Calculated properties

| Formula | Space group | Case | Functional | Remark | Result |
|---|---|---|---|---|---|
| orthorhombic perovskite KNbO₃ | - | neutral fluorine interstitial, 30-atom host supercell | PBEsol | - | calculated widest DOS gap near the Fermi level EF 1.172 eV; calculated energy gap between occupied and unoccupied states 1.172 eV |
| Ba2Tb2Co4O11 | Pmmm | neutral Co vacancy (6-fold site), 38-atom cell | PBEsol | - | density of states within about 0.4 eV of the Fermi energy 1.214 states/eV per atom; spin polarization around the Fermi energy -81.17 %; M_tot per cell 33.96 μB; largest atomic spin magnetic moment 6.019 μB |
| UCu₂Si₂ | I4/mmm, tetragonal | (100) surface, 3.9 Å thick film | LDA | doubtful: it includes the strain energy of another functional's geometry | γ_surf 2.13 J/m2 |
| Ta₂O₅ | Pmmn, orthorhombic | chromium replacing tantalum, with 12.5% chromium | r2SCAN | - | M_tot per cell 1 μB |
| ordered Ga₀.₅Al₀.₅Sb | I-42d, tetragonal | (110) surface, 17.4 Å thick film | MS0 | - | ionization potential 4.85 eV |
| KTlTe2 | I4/mcm | In substituting for Tl, 1 in 8 | r2SCAN | - | calculated widest DOS gap near the Fermi level EF 0.389 eV; calculated energy gap between occupied and unoccupied states 0.389 eV |
| orthorhombic IrSi | - | (010) surface, 9.7 Å thick film | rVV10 | doubtful: it includes the strain energy of another functional's geometry | γ_surf 2.10 J/m2 |
| YSc2GaN4 | Pm | neutral N vacancy (next to 1 Ga, 1 Sc and 2 Y), 32-atom cell | r2SCAN | - | M_tot per cell 1 μB; largest atomic spin magnetic moment 0.071 μB |
| Ti2TaW2Mo4 | C2/m | (100) surface, 6.4 Å film | GAM | - | calculated band gap 0.00 eV |
| SnZrS3 | Pnma | (010) surface, 5.5 Å film | PET-MAD-S 1.6 (machine-learned potential) | - | γ_surf 0.61 J/m2 |
| MoWOsTe4 | P-1 | - | PBEsol | - | cell volume per atom 24.7 A^3/atom |
| Zr₂N₂Te | P-3m1, trigonal | - | PET-OMAD-S (machine-learned potential) | - | cell volume per atom 16.4 A^3/atom |
| Cs3RbMg4P4 | I4mm | - | r2SCAN | - | mixing enthalpy with respect to P4/nmm CsMgP and P4/nmm RbMgP 3.235 meV atom⁻¹ |
| Hf₂Zr₃S₇Se₃ | Cm, monoclinic | 2D slab, 1L | HSE06+D3 | - | cleavage energy Ecl 0.23 J/m2 |
| LaIr4B4 | P42/n | neutral H interstitial, 36-atom cell, from the pure elements | HSE06 | doubtful: it includes the strain energy of another functional's geometry | energy of formation 0.68 eV |
| Cu₂VSe₄ | P-42m, tetragonal | - | rev-vdW-DF2 | - | density of states within about 0.4 eV of the Fermi energy 0.661 states/eV per atom |